Computed values

SrTiO₃ (amorphous), reaction Sr-O + NH3 → Sr-NH2 + H-O of one molecule with one Sr-O bond, at one 2.79 Å bond picked as typical, with the attacked Sr bonded to 8 O, and the leaving O to 3 Ti and 2 Sr at angles of 75°, 83°, 88° and 161° to the bond, in the product; r²SCAN+rVV10 (remark: a learned potential made the glass; other bonds change too; the attacked bond doesn't fully break); Bader charge on Sr at the site of attack: 1.61 e; atoms-in-molecules (AIM) net charge of the leaving oxygen: -1.36 e; Bader charge of the nitrogen from the molecule: -1.48 e; transferred-H Bader charge: 0.61 e